1. Ba2MnF7 in C2/c: r²SCAN+U total magnetic moment per atom 0.00 μB/atom
2. Al2NbWO4Cl8 in C2/m: r²SCAN+U+rVV10 (remark: the magnetic order is undecided) total magnetic moment per atom 0.06 μB/atom
3. Th2HfZr3Se6S6 in P1: rev-vdW-DF2 total magnetic moment per atom 0.00 μB/atom
4. NiTh4N4 in I4/mmm: DFT (r2SCAN) total magnetic moment per atom 0.00 μB/atom